Computed values

HISS run on triclinic GaIn7Se4S4 in #1, Te_Se (site 1 of 4), 1 in 8 finished: calculated largest energy gap near the Fermi level = 1.746 eV, calculated E_LUMO − E_HOMO = 1.746 eV
DFT-r2SCAN run on monoclinic Au-Ag compound Au2Ag3 in #12 finished: a-axis length = 9.148 Å, b-axis length = 4.111 Å, c-axis lattice parameter = 6.468 Å, volumetric mass density = 13.72 g/cm3, nearest-neighbor distance averaged over all atoms = 2.894 Å, ∠(a, c) of the conventional cell = 134.4 °
DFT-r2SCAN run on monoclinic hafnium niobium cobalt silicide (HfNbCoSi2) in #12, (010) face, 5.7 Å film finished: nearest-neighbor distance averaged over all atoms = 2.383 Å, film thickness (nucleus to nucleus) = 4.200 Å, shortest interatomic distance = 2.119 Å
DFT-r2SCAN run on orthorhombic tin zirconium sulfide (SnZrS3) in #62 finished: electron band mass = 0.79 m_0
DFT-PBEsol run on In2BiSe4 in Imma, Pb substituting for In (6-fold site), 1 in 8 finished: density of states within about 0.4 eV of the Fermi energy = 0.202 states/eV per atom
DFT-HSE06 run on Ta5Mo2 in I4/mmm, (100) surface, 6.4 Å film finished: density of states within about 0.2 eV of the Fermi energy = 0.597 states/eV per atom
DFT-PBEsol run on cubic copper manganese sulfide (CuMn5S8) in #216, neutral V_S (next to 1 Cu and 3 Mn), 28-atom cell finished: mean outward relaxation of the nearest neighbours around the defect = 0.269 Å, largest atomic shift in the host crystal = 0.378 Å
PBEsol+DMFT run on FeCu2Al4 in R-3m, (0001) surface, 6.6 Å film finished: largest long-lived d-shell local moment in the paramagnetic state = 0.521 μ_B, maximum instantaneous local moment of a d shell = 1.686 μ_B, m*/m_band = 1.440
DFT-HSE06 run on Ga3AlP2As2 in Pm finished: electron band mass = 0.15 m_0
DFT-r2SCAN run on tetragonal cobalt zirconium silicide (Co2ZrSi2) in #139, Ge_Co, 1 in 10 finished: density of states within about 0.4 eV of the Fermi energy = 0.523 states/eV per atom
HISS run on tetragonal Co-Pt compound Co2Pt in #139, (110) face, 5.6 Å film finished: net spin moment = 1.54 μB per atom
DD-RSH-CAM run on monoclinic tungsten aluminum oxide (WAlO4) in #12, Re_Al, 1 in 8 finished: maximum atom-resolved spin moment = 1.765 μ_B
MS2 run on rhombohedral MgCaLiNaBr6 in #146 (remark: doubtful: it includes the strain energy of another functional's geometry) finished: formation energy referenced to the R3 phases of Li2CaMgBr6 and Na2CaMgBr6 = 6.928 meV/atom
DFT-r2SCAN run on hexagonal Nb-Ru-Al compound Nb2RuAl3 in #194 finished: volumetric mass density = 6.589 g/cm3, nearest-neighbor distance averaged over all atoms = 2.622 Å, a-axis length = 5.177 Å, c-axis lattice parameter = 7.989 Å, average distance between Ru and its 6 nearest neighbours = 2.505 Å
DFT-r2SCAN run on trigonal Zr6CN in #163, P_N, 1 in 4 finished: density of states within about 0.4 eV of the Fermi energy = 0.812 states/eV per atom
TM run on lanthanum ytterbium oxide perovskite, neutral Li_i, 40-atom cell, from the pure elements (remark: doubtful: it includes the strain energy of another functional's geometry) finished: formation enthalpy = 2.62 eV
r2SCAN+D3(BJ) run on ZrI2Cl in Amm2, S substituting for I (site 2 of 3), 1 in 16 finished: a-axis length = 6.358 Å, b-axis length = 12.35 Å, c-axis lattice parameter = 7.305 Å, average distance from the dopant site to its 2 nearest neighbors = 2.428 Å, ΔV/V (per-atom volumes) = -1.101 %
DFT-PBEsol run on orthorhombic magnesium cobalt chromium sulfide (MgCoCrS4) in #74, neutral V_S (next to 2 Co, 1 Cr and 1 Mg), 28-atom cell finished: mean outward relaxation of the nearest neighbours around the defect = 0.023 Å, largest atomic shift in the host crystal = 0.122 Å
r2SCAN+D3(BJ)-ATM run on hexagonal Y-Pd-Bi compound Y6PdBi2 in #189, (10-10) face, 14.5 Å film finished: work function φ = 3.05 eV
DD-RSH-CAM run on orthorhombic CuB4O7 (copper tetraborate) in #63, Ge_B (site 2 of 2), 1 in 16 (remark: doubtful) finished: calculated largest energy gap near the Fermi level = 4.512 eV
DFT-r2SCAN run on tetragonal Co-Pd-Ni compound Co2PdNi2 in #139 finished: a-axis length = 2.544 Å, c-axis lattice parameter = 17.94 Å, volumetric mass density = 9.776 g/cm3, nearest-neighbor distance averaged over all atoms = 2.478 Å, shortest interatomic distance = 2.462 Å
HISS run on orthorhombic cadmium zinc sulfide (CdZnS2) in #26 finished: calculated VBM–CBM gap = 3.10 eV
MACE-MPA-0 (machine-learned potential) run on hexagonal Mg-Co-Al compound Mg2CoAl3 in #194, neutral Mg_Co, 36-atom cell, from the pure elements finished: formation enthalpy = 1.78 eV
DFT-PBEsol run on orthorhombic calcium nickel oxide (CaNi2O5) in #63 (remark: not the ground state) finished: density of states within about 0.4 eV of the Fermi energy = 0.596 states/eV per atom, degree of spin polarisation around E_F = -22.89 %, maximum atom-resolved spin moment = 0.664 μ_B
DFT-HSE06 run on orthorhombic vanadium ruthenium silicide (V5Ru6Si) in #65 finished: calculated VBM–CBM gap = 0.00 eV
DFT (LDA) run on TiSi (titanium monosilicide), (010)-oriented film, about 8 Å thick, with Ta for the outermost Ti finished: density of states within about 0.2 eV of the Fermi energy = 0.720 states/eV per atom
MS-PBEl run on rhombohedral GeSi6C in #160 finished: density of states within about 0.2 eV of the Fermi energy = 0.034 states/eV per atom
PET-OMat-S (machine-learned potential) run on triclinic Sn3Ge5SeTe7 in #1, Ga_Ge (site 5 of 5), 1 in 10 finished: substitutional energy = -0.26 eV
MVS run on monoclinic titanium nickel telluride (TiNi2Te3) in #11 finished: density of states within about 0.4 eV of the Fermi energy = 0.797 states/eV per atom
DFT-HSE06 run on KLaTi2O6 in C2/m, neutral O vacancy (4-fold site), 30-atom cell, from the pure elements finished: formation enthalpy = 5.94 eV
DFT-r2SCAN run on tetragonal strontium manganese nickel germanide (SrMnNiGe2) in #119 finished: wavenumber of the lowest-lying optical phonon at the Brillouin zone centre (negative if imaginary) = 81.18 cm^-1
DFT-PBEsol run on Zn4Te3S in P-43m finished: average volume per atom = 25.6 Å³/atom